compound	symmetry	case	theory	calculated band-gap energy [eV]	experiment
In₄As₃P	P4̄3m	+2.25% [001] uniaxial strain, lateral dimensions fixed	PBE0	0.00	-
Al₂BiLaO₆	R32	biaxial ε_∥ = +1%, (0001) plane	optB88-vdW	2.70	-
BaSrCr2O6	Fm-3m	on the lattice of BaSrMo2O6	DFT-PBE	0.00	-
WVO₅	Pmn2₁	+2.4% biaxial strain in (001), no Poisson relaxation	DFT-PBEsol	0.00	-
AlInO₃	Pm3̄m	-	r²SCAN+rVV10	0.00	-
Hf₂CaSrO₆	P4/mmm	-	DFT (r2SCAN)	4.32	-
L10 ZnPt	-	biaxial ε_∥ = -2.4%, (001) plane	DFT-PBE	0.00	-
Zr3N4	Fd-3m	-	B3LYP	2.02	Zr3N4 (cubic Th3P4 type, I-43d): band gap 1.6 eV (direct; spectroscopy combined with theory, soft X-ray spectroscopy)